Computed values

According to DFT (r2SCAN), Tl2ZrCl4IBr (Cm) has an average nearest-neighbor distance for iodine atoms of 2.920 Å.